According to PBEsol, Ag2P2S7 (space group C2/m) has an atomic volume of 21.8 Å^3/atom. According to r2SCAN+rVV10, Sn2TiS3Te3 (space group P3m1) (remark: doubtful: two programs disagree under rev-vdW-DF2) has an atomic volume of 26.4 Å^3/atom. At the MS-B86bl level, NaAg2AlBr6 (space group Fm-3m) shows an atomic volume of 30.5 Å^3/atom. At the AM05 level, CsRbSrH4 (space group Cmcm) shows an atomic volume of 25.4 Å^3/atom. At the PBEsol level, ordered Hf0.5Zr0.25Ti0.25O2 (space group Pmm2) shows an atomic volume of 19.6 Å^3/atom. At the PBEsol level, SnPbMg2Se2Te2 (space group P3m1) (-3% biaxial strain in the (0001) plane) shows an atomic volume of 29.5 Å^3/atom. According to PBEsol, Mo3Si4C7 (space group R3m) (at 7.5 GPa) has an atomic volume of 10.9 Å^3/atom. At the PBEsol level, ordered ScZr3As0.5P1.5 (space group Amm2) shows an atomic volume of 18.3 Å^3/atom. At the PET-OMAD-S (machine-learned potential) level, ordered Sn0.5Ge0.5Si2C2 (space group Cm) (-2.4% biaxial strain in the (010) plane) shows an atomic volume of 12.6 Å^3/atom. According to PET-MAD-S 1.6 (machine-learned potential), Fr3NaBrCl3 (space group Amm2) has an atomic volume of 40.5 Å^3/atom. At the PET-OMat-S (machine-learned potential) level, AuInGeSe2S2 (space group C2) shows an atomic volume of 25.6 Å^3/atom. According to BEEF-vdW, ordered Mg0.25Cd0.5Hg0.25Te (space group P3m1) (P3m1 order with 30% unlike pairs) has an atomic volume of 36.9 Å^3/atom.